Computed values

harmonic transition-state theory on RPBE//rev-vdW-DF2 run on dissociation of adsorbed HI into adsorbed H and I on Al/Rh-terminated RhAl(110) (remark: the saddle is mainly another motion than the bond's breaking) finished: 200 °C forward rate constant, log10(k/s⁻¹) = 12.0, 300 °C forward rate constant, log10(k/s⁻¹) = 12.0, 400 °C forward rate constant, log10(k/s⁻¹) = 12.0, log₁₀(k_−1/s⁻¹), reverse step, per site with θ = 1 for each reacting adsorbate, T = 300 °C = -2.6, log10 of the reaction probability per gas-surface collision at 300 °C = -1.9
harmonic transition-state theory on optB88-vdW//rev-vdW-DF2 run on the reaction RhHCl2* + H* → RhCl2* + H2* on Rh(111) (remark: the same calculation in rev-vdW-DF2 missed its lab check on barriers; only an estimate, as no saddle converged) finished: log10 of the site-normalized forward rate constant in s⁻¹ at unit coverages, 200 °C = 8.2, log10 of the site-normalized forward rate constant in s⁻¹ at unit coverages, 300 °C = 9.1, log10 of the site-normalized forward rate constant in s⁻¹ at unit coverages, 400 °C = 9.7, log₁₀(k_−1/s⁻¹), reverse step, per site with θ = 1 for each reacting adsorbate, T = 300 °C = 12.3
harmonic transition-state theory on RPBE//rev-vdW-DF2 run on RuH(PF3)* → Ru(PF3)* + H* on Ru(0001) (remark: a bond is so stretched that an adsorbate may be little more than its pieces; a ligand is bound by another atom than usual) finished: 200 °C forward rate constant, log10(k/s⁻¹) = 11.0, 300 °C forward rate constant, log10(k/s⁻¹) = 11.4, 400 °C forward rate constant, log10(k/s⁻¹) = 11.6, log₁₀(k_−1/s⁻¹), reverse step, per site with θ = 1 for each reacting adsorbate, T = 300 °C = 10.1
harmonic transition-state theory on r2SCAN+rVV10//rev-vdW-DF2 run on the reaction CH2CHCH2* → CH2CHCH* + H* on Si-terminated CoSi2(111) precovered with 16.1 Si per nm², 1.12 nm² cell (remark: the same calculation in rev-vdW-DF2 missed its lab check on clean surfaces' barriers) finished: 200 °C forward rate constant, log10(k/s⁻¹) = -1.2, 300 °C forward rate constant, log10(k/s⁻¹) = 1.5, 400 °C forward rate constant, log10(k/s⁻¹) = 3.4, log₁₀(k_−1/s⁻¹), reverse step, per site with θ = 1 for each reacting adsorbate, T = 300 °C = 0.9